* Bi₂As₂SeS₃Te₂, 2D form: DFT-HSE06 (remark: doubtful) ionization potential (IP) 6.14 eV
* MoWS₂Te₂, 2D form: SCAN ionization potential (IP) 5.25 eV
* calcium iodide (CaI₂), 2D form, with the lattice vectors of PbI₂: DFT-PBEsol ionization potential (IP) 6.77 eV
* tin selenide (SnSe), 2D form, in-plane strain: -1%, biaxial: DFT-r2SCAN (remark: doubtful: it relaxed to a cell whose proportions differ from the given one's by over 8%) ionization potential (IP) 4.68 eV
* InSb₃Se₆, 2D form: PBEsol+D3(BJ) (remark: doubtful) ionization potential (IP) 5.25 eV
* SnGeBi4Te8, sheet, +3.6% biaxial strain in its plane: DFT-PBEsol ionization potential (IP) 5.16 eV
* AsP, 2D form, in-plane strain: +0.75%, biaxial: PBE+D3 ionization potential (IP) 4.59 eV
* GeSe, sheet, +1.5% biaxial strain in its plane: DFT-PBE ionization potential (IP) 4.76 eV
* WSSe, sheet, +1% biaxial strain in its plane: DFT-PBE (remark: doubtful) ionization potential (IP) 5.78 eV
* Al₂TeSe, 2D form: DFT-PBE (remark: doubtful) ionization potential (IP) 5.32 eV
* Sn₂TiS₃Se₃, 2D form: DFT-r2SCAN (remark: doubtful) ionization potential (IP) 6.38 eV
* SnGeO4, sheet: DFT-PBE ionization potential (IP) 8.40 eV
* Sb₂SeTe₂, 2D form: DFT-PBEsol (remark: doubtful) ionization potential (IP) 4.94 eV
* MnBiSbTe4, sheet, +1.2% biaxial strain in its plane: r²SCAN+rVV10 ionization potential (IP) 4.94 eV
* SnMgO₂ (tin magnesium oxide), 2D form, uniaxial ε = -3% along the shortest lattice translation: optB88-vdW (remark: doubtful) ionization potential (IP) 3.85 eV
* antimony trisulfide (Sb₂S₃), 2D form: DFT (LDA) ionization potential (IP) 5.95 eV
* SnZrS₂Se₂, 2D form: DFT-r2SCAN (remark: doubtful) ionization potential (IP) 6.44 eV
* Ge₂MoCrTe₆, 2D form, +1% in-plane uniaxial strain perpendicular to the shortest lattice vector: PW91 ionization potential (IP) 5.13 eV
* PbSb2Te4, sheet: DFT-r2SCAN ionization potential (IP) 5.27 eV
* In2SeS, sheet: DFT-r2SCAN (remark: doubtful) ionization potential (IP) 6.51 eV
* tin monoxide (SnO), 2D form, in-plane strain: +0.5%, biaxial: DFT-HSE06 ionization potential (IP) 5.96 eV
* In₄TeSeS₂, 2D form: DFT-PBEsol (remark: doubtful) ionization potential (IP) 5.84 eV
* BiSbTe₃, 2D form: PBE+D3(BJ) ionization potential (IP) 5.09 eV
* gold(I) bromide (AuBr), 2D form, in-plane strain: +2%, biaxial: DFT-PBE ionization potential (IP) 5.42 eV